1. Ti at the (10-12)[1-210] symmetric tilt grain boundary of hcp Ru, Ru-site substitution, d = 2.9 Å from the GB plane, GB area per solute 0.69 nm²: r2SCAN meta-GGA (remark: this method missed its lab check) E_seg relative to a substitutional site in bulk Ru (negative if bound) -0.16 eV